First-principles data

bond scission of adsorbed AlBr2 that gives AlBr* and Br* on molybdenum (111) | optB88-vdW//rev-vdW-DF2 (remark: the same calculation in rev-vdW-DF2 missed its lab check) | forward activation barrier from the adsorbed reactant 0.05 eV
splitting of surface-bound NH3 into surface-bound NH2 and H on the ruthenium (0001) surface already carrying 1.9 cyclopentadienyl ligands per square nanometer, supercell area of 1.59 nm² | rev-vdW-DF2 (remark: this method missed its lab check on clean surfaces' barriers) | forward activation barrier from the adsorbed reactant 1.08 eV | reverse activation energy relative to the separately adsorbed products 1.48 eV